MgZn2O3 (Imm2), substitutional Cl impurity at the O site (ClO), Wyckoff position 4d (0, 0.17, 0.75), growth conditions most favorable for the defect / r2SCAN with HSE06 band edges / defect formation energy at the valence band maximum (q = +1): -1.51 eV / defect formation energy at the valence band maximum (q = 0): 1.63 eV